Simulation summary

At the r2SCAN meta-GGA level, a (010) slab of monoclinic SSb$_{2}$SeTe (No. 11) (8.1 Å thick) shows an IP of 5.16 eV.